Relaxed structures from a DFT study of S on C's site at the threading edge (a-type) dislocation in SiC (P63mc)

They can include metastable forms and reference structures, such as a clean host or a free molecule. Learned potentials proposed many of the starting structures, and made any amorphous part.

The defect in the perfect supercell (C239SSi240, charge -1, net moment 1 μB), relaxed in r2SCAN:
480
Lattice="15.3883 -15.992 0 15.3883 15.992 0 0 0 10.0766" pbc="T T T"
Si 13.831 -13.314 0.004
Si 12.305 -10.656 0.001
Si 15.377 -10.628 0.007
Si 18.478 -10.628 0.007
Si 7.696 -7.999 0.001
Si 10.771 -7.994 0
Si 13.845 -7.984 0.002
Si 16.928 -7.986 0.001
Si 20.01 -7.985 0.001
Si 6.162 -5.341 0.002
Si 9.234 -5.332 0.001
Si 12.31 -5.327 0.001
Si 15.388 -5.327 0.001
Si 18.467 -5.328 0.001
Si 21.545 -5.328 0.001
Si 24.621 -5.332 0.001
Si 4.639 -2.693 0.007
Si 7.702 -2.67 0.001
Si 10.774 -2.664 0.001
Si 13.851 -2.664 0.001
Si 16.927 -2.663 0.001
Si 20.004 -2.664 0.001
Si 23.081 -2.664 0.001
Si 26.154 -2.669 0.001
Si 6.19 -0.007 0.007
Si 9.244 -0.001 0.002
Si 12.314 0 0.001
Si 15.39 0 0.001
Si 18.465 0.001 0.001
Si 21.541 0 0.001
Si 24.611 -0.001 0.002
Si 27.665 -0.006 0.007
Si 4.635 2.677 0.004
Si 7.701 2.668 0
Si 10.775 2.666 0
Si 13.851 2.666 0.001
Si 16.927 2.665 0.001
Si 20.004 2.666 0.001
Si 23.08 2.666 0.001
Si 26.154 2.669 0.001
Si 6.161 5.335 0
Si 9.234 5.33 0.001
Si 12.311 5.329 0.001
Si 15.389 5.329 0.001
Si 18.466 5.329 0.001
Si 21.544 5.329 0.001
Si 24.621 5.33 0.001
Si 7.696 7.998 0
Si 10.771 7.993 0.001
Si 13.849 7.992 0
Si 16.928 7.993 0.001
Si 20.006 7.992 0
Si 12.305 10.651 0.002
Si 15.388 10.652 0.001
Si 18.467 10.652 0.001
Si 13.827 13.299 0.007
Si 16.928 13.304 0.004
Si 16.926 -13.075 0.09
Si 3.292 -0.126 0.088
Si 30.561 -0.125 0.089
C 13.838 -13.319 1.877
C 16.928 -13.305 1.913
C 12.308 -10.657 1.888
C 15.383 -10.648 1.892
C 18.473 -10.648 1.891
C 7.696 -7.999 1.889
C 10.772 -7.994 1.889
C 13.848 -7.988 1.889
C 16.927 -7.99 1.89
C 20.007 -7.989 1.889
C 6.16 -5.337 1.889
C 9.236 -5.331 1.889
C 12.311 -5.327 1.889
C 15.389 -5.326 1.889
C 18.466 -5.326 1.889
C 21.544 -5.327 1.889
C 24.619 -5.332 1.889
C 4.625 -2.678 1.892
C 7.699 -2.668 1.89
C 10.775 -2.665 1.889
C 13.851 -2.663 1.889
C 16.928 -2.663 1.889
C 20.004 -2.663 1.889
C 23.08 -2.665 1.889
C 26.156 -2.668 1.89
C 3.097 -0.011 1.913
C 6.169 -0.001 1.892
C 9.24 -0.001 1.889
C 12.315 0.001 1.889
C 15.39 0.001 1.889
C 18.465 0.001 1.889
C 21.541 0.001 1.889
C 24.615 -0.001 1.889
C 27.686 -0.001 1.892
C 30.759 -0.011 1.913
C 4.629 2.672 1.877
C 7.699 2.666 1.888
C 10.774 2.665 1.889
C 13.851 2.665 1.889
C 16.928 2.665 1.889
C 20.004 2.665 1.889
C 23.081 2.665 1.889
C 26.156 2.666 1.888
C 6.159 5.334 1.887
C 9.235 5.331 1.889
C 12.311 5.329 1.889
C 15.389 5.329 1.889
C 18.466 5.329 1.889
C 21.544 5.329 1.889
C 24.621 5.331 1.889
C 7.694 7.997 1.889
C 10.771 7.993 1.889
C 13.849 7.992 1.889
C 16.928 7.992 1.889
C 20.007 7.992 1.889
C 12.307 10.655 1.889
C 15.387 10.655 1.888
C 18.468 10.655 1.888
C 13.842 13.314 1.892
C 16.928 13.311 1.877
Si 15.372 -14.206 2.514
Si 13.847 -11.541 2.522
Si 16.928 -11.519 2.542
Si 9.234 -8.886 2.521
Si 12.312 -8.882 2.52
Si 15.385 -8.877 2.525
Si 18.47 -8.877 2.525
Si 21.543 -8.883 2.52
Si 7.698 -6.222 2.519
Si 10.773 -6.218 2.52
Si 13.85 -6.214 2.519
Si 16.927 -6.214 2.52
Si 20.006 -6.214 2.519
Si 23.082 -6.218 2.52
Si 6.16 -3.562 2.526
Si 9.237 -3.556 2.521
Si 12.312 -3.553 2.521
Si 15.389 -3.552 2.521
Si 18.465 -3.552 2.521
Si 21.543 -3.553 2.521
Si 24.618 -3.556 2.521
Si 1.539 -0.908 2.513
Si 4.643 -0.904 2.543
Si 7.702 -0.889 2.525
Si 10.776 -0.888 2.519
Si 13.851 -0.887 2.52
Si 16.927 -0.887 2.52
Si 20.004 -0.887 2.52
Si 23.079 -0.888 2.519
Si 26.152 -0.889 2.525
Si 29.213 -0.903 2.544
Si 3.094 1.786 2.515
Si 6.162 1.775 2.522
Si 9.234 1.775 2.521
Si 12.312 1.776 2.52
Si 15.389 1.777 2.52
Si 18.466 1.777 2.52
Si 21.543 1.777 2.52
Si 24.62 1.776 2.52
Si 27.692 1.776 2.522
Si 4.619 4.45 2.521
Si 7.695 4.443 2.517
Si 10.772 4.442 2.52
Si 13.85 4.442 2.519
Si 16.928 4.443 2.52
Si 20.005 4.442 2.519
Si 23.083 4.443 2.52
Si 26.16 4.443 2.518
Si 9.232 7.106 2.52
Si 12.309 7.105 2.52
Si 15.388 7.105 2.52
Si 18.467 7.106 2.52
Si 21.546 7.105 2.52
Si 10.769 9.77 2.519
Si 13.848 9.771 2.52
Si 16.928 9.77 2.518
Si 20.007 9.771 2.52
Si 12.306 12.43 2.526
Si 15.385 12.43 2.522
Si 18.471 12.43 2.522
C 15.35 -14.194 4.373
C 13.846 -11.543 4.415
C 16.927 -11.55 4.415
C 9.235 -8.885 4.415
C 12.31 -8.881 4.414
C 15.388 -8.879 4.417
C 18.466 -8.879 4.417
C 21.544 -8.881 4.414
C 7.697 -6.222 4.414
C 10.774 -6.218 4.415
C 13.85 -6.215 4.414
C 16.927 -6.214 4.415
C 20.005 -6.215 4.414
C 23.081 -6.219 4.414
C 6.16 -3.559 4.417
C 9.237 -3.555 4.415
C 12.313 -3.552 4.415
C 15.389 -3.551 4.415
C 18.466 -3.551 4.415
C 21.542 -3.552 4.415
C 24.618 -3.556 4.415
C 1.539 -0.934 4.372
C 4.616 -0.89 4.416
C 7.699 -0.891 4.417
C 10.776 -0.889 4.414
C 13.851 -0.887 4.415
C 16.927 -0.887 4.415
C 20.003 -0.887 4.415
C 23.078 -0.889 4.414
C 26.154 -0.891 4.417
C 29.237 -0.89 4.416
C 3.115 1.798 4.373
C 6.162 1.776 4.415
C 9.237 1.776 4.415
C 12.313 1.777 4.415
C 15.389 1.777 4.415
C 18.466 1.777 4.415
C 21.542 1.777 4.415
C 24.617 1.776 4.415
C 27.692 1.776 4.415
C 4.619 4.448 4.415
C 7.694 4.442 4.413
C 10.772 4.441 4.414
C 13.85 4.441 4.415
C 16.927 4.442 4.415
C 20.005 4.442 4.415
C 23.082 4.441 4.415
C 26.16 4.442 4.414
C 9.232 7.106 4.415
C 12.309 7.105 4.415
C 15.388 7.105 4.415
C 18.467 7.106 4.415
C 21.545 7.105 4.415
C 10.769 9.769 4.414
C 13.847 9.768 4.414
C 16.927 9.769 4.414
C 20.008 9.768 4.414
C 12.306 12.433 4.417
C 15.384 12.43 4.416
C 18.47 12.43 4.415
Si 16.927 -13.397 5.033
Si 13.845 -13.324 5.029
Si 12.312 -10.658 5.038
Si 15.395 -10.664 5.037
Si 18.459 -10.665 5.037
Si 7.696 -7.998 5.038
Si 10.773 -7.995 5.038
Si 13.85 -7.993 5.038
Si 16.927 -7.993 5.038
Si 20.004 -7.994 5.038
Si 6.158 -5.333 5.038
Si 9.235 -5.331 5.038
Si 12.311 -5.329 5.038
Si 15.389 -5.328 5.038
Si 18.466 -5.328 5.038
Si 21.543 -5.329 5.038
Si 24.619 -5.332 5.038
Si 4.617 -2.66 5.037
Si 7.696 -2.667 5.039
Si 10.774 -2.665 5.038
Si 13.851 -2.664 5.039
Si 16.927 -2.664 5.039
Si 20.004 -2.664 5.039
Si 23.081 -2.665 5.038
Si 26.158 -2.667 5.039
Si 0.062 0.035 5.034
Si 3.016 0.034 5.033
Si 6.149 -0.005 5.037
Si 9.235 -0.001 5.038
Si 12.312 0 5.038
Si 15.389 0.001 5.039
Si 18.465 0.001 5.039
Si 21.542 0 5.038
Si 24.619 -0.001 5.039
Si 27.705 -0.005 5.037
Si 4.621 2.667 5.029
Si 7.696 2.663 5.037
Si 10.773 2.664 5.038
Si 13.85 2.665 5.039
Si 16.927 2.666 5.039
Si 20.005 2.665 5.039
Si 23.082 2.665 5.038
Si 26.158 2.663 5.038
Si 6.154 5.333 5.037
Si 9.231 5.329 5.037
Si 12.31 5.329 5.038
Si 15.388 5.33 5.038
Si 18.466 5.33 5.039
Si 21.545 5.33 5.039
Si 24.623 5.33 5.038
Si 7.693 7.996 5.038
Si 10.77 7.994 5.038
Si 13.848 7.994 5.038
Si 16.927 7.995 5.038
Si 20.007 7.994 5.038
Si 12.308 10.659 5.038
Si 15.385 10.658 5.038
Si 18.469 10.658 5.038
Si 13.849 13.332 5.037
Si 16.927 13.32 5.029
C 13.851 -13.328 6.929
C 16.927 -13.246 6.921
C 12.309 -10.659 6.926
C 15.382 -10.647 6.927
C 18.473 -10.647 6.927
C 7.696 -7.999 6.927
C 10.772 -7.995 6.927
C 13.847 -7.988 6.927
C 16.928 -7.99 6.927
C 20.008 -7.988 6.926
C 6.161 -5.338 6.927
C 9.235 -5.332 6.927
C 12.311 -5.327 6.927
C 15.388 -5.327 6.927
C 18.466 -5.327 6.927
C 21.544 -5.328 6.927
C 24.619 -5.332 6.927
C 4.625 -2.68 6.927
C 7.699 -2.668 6.927
C 10.775 -2.665 6.927
C 13.851 -2.663 6.927
C 16.927 -2.663 6.927
C 20.004 -2.663 6.927
C 23.08 -2.665 6.927
C 26.155 -2.669 6.927
C 3.148 -0.042 6.922
C 6.171 -0.002 6.927
C 9.241 -0.001 6.927
C 12.314 0 6.927
C 15.39 0.001 6.928
C 18.465 0.001 6.928
C 21.54 0.001 6.927
C 24.613 -0.001 6.927
C 27.683 -0.001 6.927
C 30.707 -0.041 6.922
Si 1.539 0.888 6.886
C 4.615 2.664 6.929
C 7.698 2.666 6.926
C 10.774 2.665 6.927
C 13.851 2.665 6.927
C 16.927 2.665 6.928
C 20.004 2.665 6.928
C 23.081 2.665 6.927
C 26.157 2.666 6.926
C 6.158 5.333 6.926
C 9.234 5.33 6.926
C 12.311 5.329 6.927
C 15.389 5.329 6.927
C 18.466 5.329 6.927
C 21.544 5.329 6.927
C 24.621 5.33 6.927
C 7.695 7.997 6.927
C 10.77 7.993 6.927
C 13.849 7.993 6.927
C 16.928 7.993 6.927
C 20.006 7.993 6.927
C 12.306 10.653 6.927
C 15.388 10.656 6.926
C 18.467 10.656 6.926
C 13.841 13.312 6.927
C 16.927 13.326 6.929
Si 12.31 -12.437 7.555
Si 15.392 -12.423 7.551
Si 18.463 -12.423 7.552
Si 10.772 -9.772 7.558
Si 13.846 -9.765 7.555
Si 16.927 -9.77 7.555
Si 20.009 -9.765 7.554
Si 9.234 -7.108 7.559
Si 12.31 -7.104 7.558
Si 15.388 -7.104 7.558
Si 18.467 -7.104 7.558
Si 21.545 -7.104 7.558
Si 4.622 -4.451 7.555
Si 7.696 -4.444 7.558
Si 10.772 -4.441 7.559
Si 13.85 -4.44 7.559
Si 16.927 -4.44 7.559
Si 20.005 -4.44 7.558
Si 23.082 -4.441 7.559
Si 26.158 -4.444 7.558
Si 3.093 -1.783 7.551
Si 6.158 -1.779 7.555
Si 9.236 -1.777 7.558
Si 12.312 -1.776 7.559
Si 15.389 -1.776 7.559
Si 18.466 -1.776 7.559
Si 21.543 -1.776 7.559
Si 24.619 -1.777 7.558
Si 27.697 -1.779 7.555
Si 4.629 0.877 7.552
Si 7.703 0.888 7.554
Si 10.776 0.888 7.558
Si 13.851 0.889 7.559
Si 16.927 0.889 7.559
Si 20.003 0.889 7.559
Si 23.079 0.889 7.559
Si 26.152 0.888 7.554
Si 29.226 0.878 7.552
Si 6.157 3.554 7.554
Si 9.234 3.553 7.558
Si 12.311 3.553 7.558
Si 15.389 3.553 7.559
Si 18.466 3.554 7.559
Si 21.544 3.553 7.559
Si 24.621 3.554 7.558
Si 7.695 6.219 7.558
Si 10.771 6.217 7.558
Si 13.849 6.217 7.559
Si 16.927 6.218 7.559
Si 20.006 6.218 7.559
Si 23.084 6.217 7.559
Si 9.233 8.883 7.558
Si 12.309 8.88 7.558
Si 15.388 8.882 7.558
Si 18.466 8.882 7.558
Si 21.546 8.88 7.558
Si 13.845 11.541 7.554
Si 16.927 11.546 7.555
Si 15.373 14.209 7.552
C 12.302 -12.432 9.448
S 1.539 0.89 9.392
C 6.165 3.559 9.448
C 16.927 11.537 9.448
C 15.361 -12.406 9.454
C 18.493 -12.407 9.455
C 10.768 -9.769 9.452
C 13.839 -9.756 9.451
C 16.927 -9.76 9.452
C 20.016 -9.757 9.451
C 9.233 -7.108 9.453
C 12.307 -7.101 9.453
C 15.387 -7.101 9.453
C 18.468 -7.101 9.453
C 21.548 -7.101 9.452
C 4.624 -4.461 9.451
C 7.697 -4.446 9.453
C 10.772 -4.44 9.453
C 13.849 -4.439 9.453
C 16.928 -4.439 9.453
C 20.005 -4.439 9.453
C 23.083 -4.44 9.453
C 26.158 -4.446 9.453
C 3.092 -1.818 9.454
C 6.165 -1.783 9.452
C 9.238 -1.777 9.453
C 12.313 -1.776 9.453
C 15.389 -1.775 9.453
C 18.466 -1.775 9.453
C 21.542 -1.776 9.453
C 24.617 -1.777 9.453
C 27.69 -1.782 9.452
C 4.656 0.895 9.455
C 7.713 0.89 9.451
C 10.78 0.889 9.453
C 13.852 0.889 9.453
C 16.927 0.889 9.453
C 20.003 0.889 9.453
C 23.075 0.889 9.453
C 26.142 0.891 9.451
C 29.197 0.896 9.456
C 9.238 3.554 9.452
C 12.313 3.553 9.453
C 15.389 3.553 9.453
C 18.465 3.553 9.453
C 21.542 3.553 9.453
C 24.616 3.555 9.452
C 7.698 6.222 9.452
C 10.773 6.217 9.453
C 13.85 6.216 9.453
C 16.928 6.216 9.453
C 20.005 6.216 9.453
C 23.082 6.217 9.453
C 9.234 8.884 9.453
C 12.309 8.877 9.453
C 15.388 8.877 9.452
C 18.467 8.877 9.452
C 21.546 8.877 9.453
C 13.843 11.532 9.451
C 15.374 14.175 9.455

The defect in the perfect supercell (C239SSi240, charge -1, net moment 0.9 μB), relaxed in r2SCAN:
480
Lattice="15.3883 -15.992 0 15.3883 15.992 0 0 0 10.0766" pbc="T T T"
Si 10.768 -7.991 -0.001
Si 13.848 -7.991 -0.001
Si 16.927 -7.991 -0.001
Si 20.007 -7.992 -0.001
Si 6.155 -5.331 -0.001
Si 24.619 -5.332 -0.001
Si 23.08 -2.666 -0.001
Si 21.539 0.001 -0.001
Si 24.611 0 -0.001
Si 4.616 2.667 0.002
Si 23.078 2.667 -0.001
Si 26.159 2.667 0.004
Si 24.617 5.334 -0.001
Si 13.848 7.992 -0.001
Si 12.304 10.653 -0.001
Si 15.386 10.66 0.003
C 13.818 -13.29 1.877
C 16.96 -13.29 1.876
C 12.301 -10.643 1.888
C 15.389 -10.64 1.882
C 18.476 -10.643 1.887
C 7.694 -7.997 1.887
C 10.768 -7.988 1.887
C 13.846 -7.986 1.888
C 16.931 -7.986 1.887
C 20.009 -7.988 1.887
C 6.16 -5.337 1.887
C 9.234 -5.329 1.887
C 12.31 -5.326 1.887
C 15.388 -5.327 1.887
C 18.466 -5.326 1.887
C 21.543 -5.329 1.887
C 24.616 -5.338 1.888
C 4.633 -2.675 1.881
C 7.702 -2.665 1.887
C 10.775 -2.664 1.887
C 13.85 -2.663 1.887
C 16.926 -2.664 1.887
C 20.002 -2.664 1.887
C 23.074 -2.665 1.888
C 26.142 -2.677 1.881
S -0.001 -0.001 1.893
C 3.124 0.011 1.876
C 6.175 0 1.887
C 9.242 0 1.887
C 12.314 0 1.887
C 15.388 0 1.887
C 18.463 0 1.887
C 21.535 0 1.887
C 24.602 0 1.888
C 27.652 0.011 1.876
C 4.629 2.673 1.89
C 7.699 2.666 1.886
C 10.774 2.665 1.887
C 13.85 2.664 1.887
C 16.927 2.664 1.887
C 20.003 2.665 1.887
C 23.078 2.665 1.887
C 26.148 2.673 1.891
C 6.159 5.334 1.887
C 9.233 5.328 1.887
C 12.311 5.327 1.887
C 15.388 5.327 1.887
C 18.466 5.327 1.887
C 21.544 5.328 1.888
C 24.618 5.334 1.887
C 7.694 7.995 1.887
C 10.768 7.987 1.887
C 13.848 7.988 1.886
C 16.929 7.989 1.886
C 20.008 7.987 1.887
C 12.301 10.643 1.888
C 15.388 10.645 1.891
C 18.475 10.643 1.887
C 13.836 13.278 1.875
C 16.941 13.28 1.876
Si 13.845 -11.516 2.521
Si 16.933 -11.516 2.521
Si 9.233 -8.882 2.517
Si 12.305 -8.87 2.519
Si 15.389 -8.867 2.513
Si 18.472 -8.87 2.518
Si 21.545 -8.882 2.517
Si 7.697 -6.222 2.519
Si 10.772 -6.215 2.518
Si 13.848 -6.213 2.519
Si 16.929 -6.213 2.519
Si 20.005 -6.215 2.519
Si 23.08 -6.223 2.519
Si 6.168 -3.562 2.512
Si 9.237 -3.553 2.518
Si 12.312 -3.551 2.518
Si 15.388 -3.551 2.518
Si 18.465 -3.551 2.518
Si 21.539 -3.553 2.519
Si 24.608 -3.562 2.512
Si 4.648 -0.901 2.52
Si 7.708 -0.89 2.518
Si 10.776 -0.888 2.518
Si 13.851 -0.888 2.518
Si 16.926 -0.888 2.519
Si 20.001 -0.889 2.519
Si 23.069 -0.89 2.519
Si 26.131 -0.903 2.521
Si 3.095 1.787 2.509
Si 6.164 1.779 2.519
Si 9.237 1.776 2.517
Si 12.312 1.776 2.518
Si 15.389 1.776 2.518
Si 18.465 1.776 2.518
Si 21.54 1.776 2.517
Si 24.613 1.779 2.52
Si 27.683 1.787 2.509
Si 4.623 4.449 2.52
Si 7.695 4.441 2.518
Si 10.772 4.44 2.518
Si 13.85 4.44 2.518
Si 16.927 4.44 2.518
Si 20.005 4.44 2.519
Si 23.083 4.441 2.518
Si 26.154 4.449 2.521
Si 9.231 7.104 2.518
Si 12.309 7.102 2.517
Si 15.388 7.104 2.518
Si 18.468 7.102 2.517
Si 21.546 7.104 2.518
Si 10.763 9.759 2.519
Si 13.847 9.761 2.52
Si 16.929 9.761 2.52
Si 20.013 9.76 2.518
Si 12.284 12.418 2.52
Si 15.388 12.416 2.508
Si 18.492 12.416 2.52
Si 15.389 -13.884 2.615
Si 1.825 -1.056 2.616
Si 28.945 -1.06 2.619
C 15.39 -14.188 4.436
C 13.845 -11.538 4.414
C 16.934 -11.538 4.414
C 9.234 -8.884 4.412
C 12.31 -8.877 4.413
C 15.389 -8.878 4.41
C 18.469 -8.877 4.412
C 21.544 -8.884 4.412
C 7.697 -6.222 4.413
C 10.773 -6.217 4.413
C 13.85 -6.216 4.413
C 16.928 -6.216 4.413
C 20.005 -6.217 4.413
C 23.08 -6.222 4.413
C 6.162 -3.558 4.409
C 9.237 -3.554 4.412
C 12.312 -3.553 4.412
C 15.389 -3.552 4.413
C 18.465 -3.553 4.413
C 21.541 -3.554 4.413
C 24.616 -3.559 4.41
C 1.564 -0.905 4.436
C 4.631 -0.892 4.413
C 7.702 -0.891 4.412
C 10.776 -0.889 4.413
C 13.851 -0.889 4.413
C 16.927 -0.889 4.413
C 20.002 -0.889 4.413
C 23.076 -0.891 4.413
C 26.147 -0.892 4.414
C 29.215 -0.905 4.438
C 3.081 1.777 4.408
C 6.16 1.776 4.413
C 9.236 1.775 4.412
C 12.312 1.776 4.412
C 15.389 1.776 4.412
C 18.466 1.776 4.413
C 21.543 1.776 4.412
C 24.619 1.776 4.414
C 27.698 1.777 4.409
C 4.619 4.444 4.414
C 7.695 4.44 4.413
C 10.772 4.439 4.413
C 13.85 4.439 4.413
C 16.928 4.439 4.413
C 20.006 4.44 4.413
C 23.083 4.441 4.413
C 26.16 4.444 4.415
C 9.232 7.103 4.413
C 12.31 7.103 4.412
C 15.389 7.103 4.412
C 18.468 7.103 4.412
C 21.546 7.104 4.413
C 10.767 9.764 4.413
C 13.848 9.766 4.414
C 16.93 9.766 4.414
C 20.011 9.765 4.412
C 12.303 12.424 4.413
C 15.389 12.433 4.408
C 18.475 12.425 4.412
Si 13.832 -13.308 5.048
Si 16.947 -13.307 5.047
Si 12.305 -10.65 5.04
Si 15.39 -10.651 5.037
Si 18.474 -10.65 5.04
Si 7.695 -7.998 5.037
Si 10.771 -7.993 5.037
Si 13.85 -7.992 5.037
Si 16.929 -7.992 5.037
Si 20.008 -7.993 5.037
Si 6.159 -5.334 5.037
Si 9.235 -5.33 5.037
Si 12.311 -5.328 5.038
Si 15.389 -5.328 5.038
Si 18.467 -5.328 5.038
Si 21.543 -5.33 5.038
Si 24.619 -5.335 5.037
Si 4.625 -2.672 5.036
Si 7.699 -2.668 5.036
Si 10.774 -2.666 5.037
Si 13.851 -2.665 5.037
Si 16.927 -2.665 5.037
Si 20.004 -2.666 5.038
Si 23.079 -2.668 5.037
Si 26.153 -2.673 5.037
Si 0 0 5.019
Si 3.106 0.005 5.048
Si 6.168 0 5.039
Si 9.238 0 5.037
Si 12.313 0 5.037
Si 15.389 0 5.037
Si 18.465 0 5.038
Si 21.54 0 5.038
Si 24.61 0 5.04
Si 27.673 0.004 5.049
Si 4.624 2.668 5.036
Si 7.698 2.665 5.037
Si 10.774 2.663 5.037
Si 13.85 2.663 5.037
Si 16.927 2.663 5.037
Si 20.004 2.663 5.037
Si 23.08 2.664 5.038
Si 26.154 2.667 5.036
Si 6.159 5.332 5.038
Si 9.233 5.328 5.037
Si 12.311 5.328 5.037
Si 15.389 5.327 5.037
Si 18.467 5.328 5.037
Si 21.544 5.329 5.037
Si 24.62 5.332 5.038
Si 7.694 7.994 5.037
Si 10.77 7.989 5.037
Si 13.849 7.989 5.037
Si 16.928 7.989 5.037
Si 20.008 7.989 5.037
Si 12.305 10.647 5.039
Si 18.472 10.648 5.039
Si 15.389 10.651 5.036
Si 13.841 13.297 5.048
Si 16.937 13.297 5.047
C 13.845 -13.314 6.926
C 16.934 -13.314 6.926
C 12.308 -10.655 6.926
C 15.39 -10.656 6.925
C 18.471 -10.655 6.926
C 7.694 -7.997 6.926
C 10.771 -7.993 6.926
C 13.85 -7.993 6.926
C 16.929 -7.992 6.926
C 20.007 -7.993 6.926
C 6.157 -5.333 6.925
C 9.233 -5.33 6.925
C 12.311 -5.329 6.926
C 15.389 -5.329 6.926
C 18.467 -5.329 6.926
C 21.544 -5.33 6.926
C 24.62 -5.334 6.925
C 4.62 -2.668 6.925
C 7.696 -2.666 6.925
C 10.773 -2.665 6.926
C 13.85 -2.665 6.926
C 16.928 -2.665 6.926
C 20.004 -2.665 6.926
C 23.081 -2.667 6.925
C 26.157 -2.669 6.926
C 0.001 -0.001 6.911
C 3.092 -0.001 6.925
C 6.162 0 6.925
C 9.236 -0.001 6.925
C 12.312 -0.001 6.925
C 15.389 -0.001 6.925
C 18.465 -0.001 6.925
C 21.541 -0.001 6.926
C 24.615 -0.001 6.926
C 27.686 -0.002 6.926
C 4.621 2.668 6.925
C 7.697 2.665 6.926
C 10.773 2.664 6.925
C 13.85 2.663 6.925
C 16.927 2.664 6.926
C 20.004 2.664 6.926
C 23.081 2.665 6.926
C 26.158 2.667 6.926
C 6.158 5.332 6.926
C 9.234 5.329 6.925
C 12.311 5.327 6.925
C 15.389 5.327 6.925
C 18.466 5.328 6.925
C 21.544 5.329 6.925
C 24.62 5.331 6.926
C 7.695 7.995 6.926
C 10.771 7.991 6.926
C 13.849 7.991 6.926
C 16.928 7.991 6.926
C 20.006 7.992 6.926
C 12.308 10.652 6.926
C 15.388 10.654 6.925
C 18.469 10.653 6.925
C 13.843 13.313 6.926
C 16.934 13.314 6.925
Si 1.559 0.899 7.518
Si 29.218 0.899 7.518
Si 15.388 14.193 7.521
Si 12.301 -12.427 7.559
Si 15.389 -12.427 7.558
Si 18.477 -12.426 7.558
Si 10.768 -9.769 7.556
Si 13.847 -9.768 7.556
Si 16.931 -9.768 7.555
Si 20.009 -9.769 7.556
Si 9.232 -7.105 7.557
Si 12.31 -7.104 7.557
Si 15.389 -7.104 7.557
Si 18.468 -7.104 7.557
Si 21.546 -7.105 7.557
Si 4.618 -4.448 7.555
Si 7.695 -4.443 7.555
Si 10.772 -4.442 7.556
Si 13.85 -4.441 7.556
Si 16.927 -4.441 7.556
Si 20.005 -4.442 7.556
Si 23.082 -4.444 7.556
Si 26.158 -4.449 7.555
Si 3.084 -1.781 7.557
Si 6.159 -1.776 7.556
Si 9.235 -1.776 7.556
Si 12.311 -1.776 7.556
Si 15.389 -1.776 7.556
Si 18.466 -1.776 7.556
Si 21.542 -1.777 7.557
Si 24.617 -1.777 7.557
Si 27.691 -1.782 7.558
Si 4.63 0.892 7.556
Si 7.7 0.889 7.556
Si 10.774 0.888 7.555
Si 13.85 0.887 7.556
Si 16.927 0.887 7.556
Si 20.003 0.887 7.556
Si 23.077 0.888 7.557
Si 26.146 0.891 7.558
Si 6.16 3.557 7.558
Si 9.235 3.554 7.556
Si 12.311 3.552 7.556
Si 15.388 3.552 7.556
Si 18.465 3.552 7.557
Si 21.542 3.554 7.557
Si 24.617 3.556 7.559
Si 7.696 6.219 7.555
Si 10.772 6.215 7.556
Si 13.849 6.214 7.555
Si 16.927 6.214 7.556
Si 20.005 6.215 7.556
Si 23.081 6.219 7.556
Si 9.233 8.882 7.557
Si 12.309 8.878 7.558
Si 15.388 8.878 7.558
Si 18.467 8.878 7.558
Si 21.544 8.883 7.557
Si 13.845 11.532 7.557
Si 16.93 11.533 7.556
C 18.471 -12.428 9.45
C 13.845 -9.768 9.45
C 16.929 -9.768 9.449
C 4.615 -4.445 9.449
C 26.158 -4.446 9.449
C 6.157 -1.775 9.449
C 24.616 -1.775 9.45
C 1.556 0.902 9.418
C 4.624 0.891 9.449
C 10.773 0.889 9.45
C 26.148 0.891 9.45
C 29.217 0.902 9.418
C 13.844 11.54 9.449
C 16.929 11.541 9.449
C 15.386 14.195 9.419
C 12.303 -12.428 9.45
C 15.387 -12.433 9.453
C 10.766 -9.768 9.451
C 20.008 -9.768 9.451
C 9.23 -7.104 9.451
C 12.308 -7.104 9.451
C 15.387 -7.104 9.451
C 18.466 -7.104 9.451
C 21.544 -7.105 9.451
C 7.693 -4.441 9.45
C 10.77 -4.44 9.451
C 13.848 -4.44 9.451
C 16.926 -4.44 9.451
C 20.004 -4.44 9.451
C 23.081 -4.441 9.451
C 3.077 -1.777 9.452
C 9.233 -1.776 9.451
C 12.31 -1.776 9.451
C 15.387 -1.776 9.451
C 18.464 -1.776 9.451
C 21.541 -1.776 9.451
C 27.695 -1.777 9.453
C 7.697 0.89 9.45
C 13.849 0.888 9.45
C 16.925 0.889 9.451
C 20.001 0.889 9.451
C 23.076 0.891 9.451
C 6.156 3.556 9.452
C 9.234 3.554 9.451
C 12.31 3.553 9.451
C 15.387 3.552 9.451
C 18.464 3.553 9.451
C 21.54 3.554 9.451
C 24.618 3.556 9.453
C 7.695 6.22 9.45
C 10.771 6.216 9.45
C 13.848 6.216 9.45
C 16.925 6.216 9.45
C 20.003 6.217 9.45
C 23.079 6.22 9.451
C 9.232 8.883 9.451
C 12.308 8.879 9.451
C 15.387 8.882 9.453
C 18.465 8.879 9.451
C 21.542 8.884 9.451
Si 15.387 -15.99 9.779
Si 13.836 -13.314 10.068
Si 16.937 -13.313 10.067
Si 12.305 -10.651 10.075
Si 18.469 -10.65 10.075
Si 15.387 -10.647 10.074
Si 7.693 -7.996 10.075
Si 9.232 -5.329 10.075
Si 12.309 -5.328 10.075
Si 15.387 -5.327 10.075
Si 18.466 -5.327 10.075
Si 21.543 -5.329 10.075
Si 4.625 -2.671 10.073
Si 7.694 -2.665 10.075
Si 10.772 -2.664 10.075
Si 13.849 -2.664 10.075
Si 16.926 -2.664 10.075
Si 20.003 -2.664 10.075
Si 26.148 -2.672 10.074
Si 3.091 0.006 10.067
Si 6.163 0 10.074
Si 9.236 0.001 10.075
Si 12.311 0 10.075
Si 15.387 0 10.075
Si 18.463 0.001 10.075
Si 27.682 0.006 10.068
Si 7.696 2.666 10.075
Si 10.772 2.665 10.075
Si 13.849 2.665 10.075
Si 16.926 2.665 10.075
Si 20.003 2.665 10.075
Si 6.157 5.334 10.075
Si 9.233 5.33 10.075
Si 12.31 5.329 10.075
Si 15.387 5.328 10.075
Si 18.464 5.329 10.075
Si 21.542 5.33 10.075
Si 7.694 7.996 10.075
Si 10.77 7.991 10.075
Si 16.926 7.992 10.075
Si 20.004 7.992 10.075
Si 18.47 10.653 10.075
Si 13.844 13.31 10.067
Si 16.928 13.312 10.067
